We ran DFT (r2SCAN) on a pair made of hafnium-site lutetium and interstitial fluorine in monoclinic HfO2 (space group P21/c, no. 14) (remark: the host may rearrange around Lu_Hf–F_i(-1); Lu_Hf–F_i can rearrange into a lower defect) and found that its double acceptor level (2−/−) above E_v is 0.94 eV.